Computed values

| crystal | symmetry | functional | remark | result |
|---|---|---|---|---|
| TiIr₂ | Cmmm | vdW-DF-C09 | doubtful: it includes the strain energy of another functional's geometry | ΔEf -0.81 eV per atom |
| MgCu2SnTe3Se | Cm | SCAN | doubtful: the gap is so narrow that the bands may be inverted | average electron effective mass 0.05 mₑ |